DFT results

Compound & Space group & Case & Functional & Remark & Result \\
\hline
the gas-phase reaction Rh(Me-amd)(C2H4)2 → Rh(C2H4)2 + Me-amd & - & Me-amd: N,N'-dimethylacetamidinato & r2SCAN-D4//PBE0-D3(BJ) & not checked against measurements & bond dissociation enthalpy at 298 K 315.3 kJ/mol \\
tetragonal (P42/nmc) Hf0.5Zr0.5O2 with Mg on 3.12% of the cation sites and compensating vacancies on 1.56% of the O sites & - & clamped to the polar phase's (111) plane at +2% biaxial strain, in its own lowest orientation, one quasi-random Zr16Hf15MgO63 cell & r2SCAN+rVV10 & the tetragonal cell is distorted, and is tetragonal only on average & effective coordination number of O 3.3; mean bond length of O 2.138 Å \\
α-cristobalite SiO2(101) surface with a single-silanol density of 4.9 nm⁻² & - & reaction O-SiMe2(NMe2)* + OH → O-SiMe(NMe2)(CH2)* + H2O (hydrogen abstraction by a radical; following O-H* + SiMe2(NMe2)2 → O-SiMe2(NMe2)* + HNMe2; the grafted Si is bonded to one O of the surface), 1.63 nm² supercell & r2SCAN+rVV10 & not checked against measurements; no saddle was found & activation barrier (from the start of the path) 0.00 eV; overall barrier (largest rise from any state to a later one, desorption included) 0.17 eV \\
two-atom system of uncharged P and Ba in free space & - & zero of energy at infinitely separated atoms, lowest electronic state obtained & scalar-relativistic ωB97M-V & not checked against measurements & interaction energy (2 Å apart) 1.012 eV; interaction energy (2.2 Å apart) -0.933 eV; interaction energy (2.4 Å apart) -1.692 eV \\
CaNi2Ge2 & I4/mmm, no. 139 & r2SCAN-optimized geometry & HSE06 + Boltzmann transport with a constant mean free path & the same calculation in r2SCAN missed its lab check & ordinary weak-field Hall coefficient at 295 K (negative if electron-like) (field along a) 0.207 ×10⁻¹⁰ m³/C; ordinary weak-field Hall coefficient at 295 K (negative if electron-like) (field along c) 0.959 ×10⁻¹⁰ m³/C; ordinary weak-field Hall coefficient at 295 K (negative if electron-like) (averaged over directions) 0.458 ×10⁻¹⁰ m³/C \\
wurtzite AlN with Hf on 6.25% of the cation sites and compensating vacancies on 2.08% of the cation sites & - & (0001) film at +1% biaxial strain, one quasi-random Al44Hf3N48 cell, single domain & r²SCAN & not checked against measurements & elastic constant C11 353 GPa; elastic constant C12 123 GPa; elastic constant C13 107 GPa; elastic constant C33 299 GPa; elastic constant C44 116 GPa \\
OH-terminated amorphous Al2O3 (7.2 OH nm⁻²) & - & reaction CF3C2H4SH → C3H4F3S* + H* (by S-H scission), 1.11 nm² supercell, gas pressure 10 Pa & transition-state theory on rev-vdW-DF2//r2SCAN+rVV10 & this method missed its lab check on sticking probabilities; a lower path may exist; one patch of a glass that a learned potential made; the product can fall back, so it assumes a further step that takes 1 s; the slab has a lower form; with estimated vibrations & log10 of the net rate per site in s⁻¹, ignoring competing reactions (150 °C) -10.1; log10 of the net rate per site in s⁻¹, ignoring competing reactions (250 °C) -11.0; log10 of the net rate per site in s⁻¹, ignoring competing reactions (350 °C) -11.6; log10 of the net rate per site in s⁻¹, ignoring competing reactions (450 °C) -12.1 \\
SiCl4 on the Si0.5Ge0.5(100) surface bearing OH on Si and H on Ge of every dimer in the alternate-side configuration & - & molecularly adsorbed at 0.82 per nm² & RPA+rSE@PBEsol//r2SCAN+rVV10 & not checked against measurements; one random arrangement of the alloy & adsorption energy (negative if bound) -0.36 eV \\
gaseous ClO⁻ & - & singlet, anion of: chlorine monoxide & ωB97X-D3(BJ) & - & zero-point energy 0.044 eV; harmonic wavenumber 706 cm-1 \\
reaction RuOF4(g) + e⁻ → RuOF3⁺(g) + F⁻(g) + e⁻ & - & - & PBE0-D3(BJ)//ωB97X-D3(BJ) & not checked against measurements & thermochemical threshold energy at 0 K 10.46 eV \\
diamond-cubic Ge & Fd-3m, no. 227 & complex formed by a vacancy and carbon on a lattice site, M_tot = 2 μ_B at q = -2, M_tot = 1 μ_B at q = -3 & HSE06 & the spin is unsure; less sure for a partly filled level; depends on the cell's size & transition level above valence band (-2/-3) 0.61 eV; transition level below conduction band (-2/-3) 0.18 eV \\
zinc-blende GaAs & F-43m, no. 216 & complex formed by hydrogen in an interstitial position and a substitutional nitrogen impurity at the arsenic site, charge +1, C3v symmetry, local vibrational mode: the 3rd highest of 4, 2-fold degenerate & r²SCAN & - & share of the mode's kinetic energy (on the defect's N) 0.85; share of the mode's kinetic energy (on the defect's H) 0.07; share of the mode's kinetic energy (on a Ga 2.07 Å from the defect's N, the higher in share of 2 such) 0.02; share of the mode's kinetic energy (on a Ga 2.07 Å from the defect's N, the lower in share of 2 such) 0.02; share of the mode's kinetic energy (on a Ga 2.08 Å from the defect's N) 0.02 \\
clean C54-TiSi2(001) with adsorbed GaCl3 & - & molecularly adsorbed at 0.64 per nm² & rev-vdW-DF2 & not checked against measurements; the thin slab distorts; counts from the monomer, though the vapour can be largely dimers; the surface is metastable, as it has a lower form; at best metastable, as a reacted form is lower in r2SCAN+rVV10 & adsorption energy (negative if bound) -3.25 eV \\
EI fragmentation of gaseous Sn(NH2) to Sn⁺ (Sn(NH2) + e⁻ → Sn⁺ + NH2 + 2e⁻) & - & - & r2SCAN-D4//ωB97X-D3(BJ) & not checked against measurements & thermochemical threshold energy at 0 K 10.22 eV \\
gas-phase dissociative ionization e⁻ + Zn(OMe)2 → Zn(OMe)⁺ + OCH3 + 2 e⁻ & - & - & CCSD(T)//ωB97X-D3(BJ) & not checked against measurements & thermochemical threshold energy at 0 K 12.05 eV \\
monoclinic ZrO2 & P21/c & interstitial H next to interstitial H, charge -1, spin 1/2, about C1 symmetry, nucleus: Zr with 7 O at 2.11 to 2.29 Å and 1 H at 2.40 Å, with the most spin & PBEsol on HSE06 geometries & hardly checked against measurements for such a metal; this charge is never the stable one; the orbital term is left out, and may be large; the isotropic part lacks core polarization & axial ⁹¹Zr hyperfine coupling b (A∥ = a + 2b) -8.60 MHz \\